We ran r2SCAN+U on NiTeO₃·H₂O in Pmn2₁ and found that its calculated minimum direct energy gap is 3.68 eV.
We ran r2SCAN+rVV10 on CsCuZn₂Se₃ in Ama2 and found that its calculated minimum direct energy gap is 0.72 eV.
We ran hybrid DFT (HSE06) on CdInGaTe₄ in I4̄ and found that its calculated minimum direct energy gap is 1.33 eV and its density is 5.59 g cm⁻³.
When PbCuO₂ in Imma is calculated with DFT (r2SCAN), the calculated minimum direct energy gap is 1.17 eV.
We ran hybrid DFT (HSE06) on CaBe₂N₂ in P4/mbm and found that its calculated minimum direct energy gap is 2.02 eV, its density is 2.66 g cm⁻³ and its energy above the lowest-energy combination of other phases is 42 meV atom⁻¹.
When Lu₃O₃N in Cmcm is calculated with hybrid DFT (HSE06), the calculated minimum direct energy gap is 2.92 eV.
We ran r2SCAN+U on RbInCrF₄ in Cm and found that its calculated minimum direct energy gap is 2.50 eV.
When K2CoPdF6 in I4/m is calculated with hybrid DFT (HSE06), the calculated minimum direct energy gap is 3.10 eV and the density is 4.06 g cm⁻³.
We ran DFT-PBE on NaScMnH₇ in P1 and found that its calculated minimum direct energy gap is 1.18 eV.
We ran DFT (r2SCAN) on Ag₂ReO₄ in P3m1 and found that its calculated minimum direct energy gap is 2.69 eV.
We ran hybrid DFT (HSE06) on Sr₃Ga₂P₄ in C2/c and found that its calculated minimum direct energy gap is 1.85 eV.
When Cs₂SrFeZr₂F₁₄ in Amm2 is calculated with r2SCAN+U, the calculated minimum direct energy gap is 3.77 eV.